HSE06 predicts that monoclinic LiMgCl2Br(010) surface (No. 11) (7.5 Å film) has a calculated VBM–CBM gap of 6.25 eV.
GGA-PBEsol gives cubic Sc2Ni6B (No. 225) a calculated VBM–CBM gap of 0.00 eV.
r2SCAN+rVV10 predicts that tetragonal Cr3Ru(110) surface (No. 123) (8.0 Å film) (remark: doubtful) has a calculated VBM–CBM gap of 0.00 eV. Experiment gives bulk Cr3Ru (Cr3Si type, Pm-3n) a band gap of 0 eV (a metal, no gap).
HSE06+D3 predicts that monoclinic In3GaTeSe2S (No. 10) has a calculated VBM–CBM gap of 1.19 eV.
HSE06 predicts that tetragonal NiCu8(001) surface (No. 139) (5.3 Å film) has a calculated VBM–CBM gap of 0.00 eV.
HSE06 predicts that tetragonal ordered Sr0.5Ca0.5Si2(100) surface (No. 119) (6.5 Å film) has a calculated VBM–CBM gap of 0.00 eV.
GGA-PBEsol gives monoclinic Ba2H2BrCl3 (No. 6) a calculated VBM–CBM gap of 5.09 eV.
HSE06 gives tetragonal Ti2GeO6(001) surface (No. 136) (8.8 Å film) a calculated VBM–CBM gap of 3.22 eV.
TASK predicts that rhombohedral AgCl (No. 160) has a calculated VBM–CBM gap of 2.83 eV. As measured, AgCl (phase not stated) has a band gap of 3.3 eV (single crystal, 4.2 K, indirect).
HSE06 gives a (110)-oriented slab of La2AgCu (about 8 Å thick, with Au for the outermost Ag) a calculated VBM–CBM gap of 0.00 eV.
evGW0@PBEsol predicts that AgHg3SbO6 (R-3c) has a calculated VBM–CBM gap of 2.07 eV.
r2SCAN+rVV10 gives tetragonal ordered Sc0.5Al0.5N(100) surface (No. 129) (12.3 Å film) a calculated VBM–CBM gap of 1.02 eV.
HSE06 predicts that IrRh2Al3 (P4/mmm) has a calculated VBM–CBM gap of 0.00 eV.
r²SCAN gives the (101) surface of TaCo5Al4 (P4/mmm) (8.2 Å film) a calculated VBM–CBM gap of 0.00 eV.
r²SCAN predicts that orthorhombic ordered Rb0.5Li0.5Cl (No. 63) has a calculated VBM–CBM gap of 5.91 eV.
GGA-PBEsol gives triclinic RuP3(001) surface (No. 2) (18.1 Å film) a calculated VBM–CBM gap of 0.00 eV.
GGA-PBEsol gives tetragonal V5W2Cr(100) surface (No. 139) (6.3 Å film) a calculated VBM–CBM gap of 0.00 eV.
LDA gives the (100) surface of Ca2MoO5 (C2) (12.9 Å film) a calculated VBM–CBM gap of 2.73 eV.
HSE06 gives MnSn4Te4Se (I4) a calculated VBM–CBM gap of 0.51 eV.
HSE06 predicts that tetragonal VPt8(110) surface (No. 139) (5.9 Å film) has a calculated VBM–CBM gap of 0.00 eV.
HISS gives the (110) surface of NiSe2 (I41/amd) (9.7 Å film) a calculated VBM–CBM gap of 0.00 eV.
HSE06 gives the (100) surface of YZrGe (I4/mmm) (8.2 Å film) a calculated VBM–CBM gap of 0.00 eV.
HSE06 gives orthorhombic In2Al3P4As (No. 44) a calculated VBM–CBM gap of 2.14 eV.
GW (G₀W₀@r2SCAN) predicts that tetragonal Ba3Ti2O7 (No. 139) has a calculated VBM–CBM gap of 3.53 eV.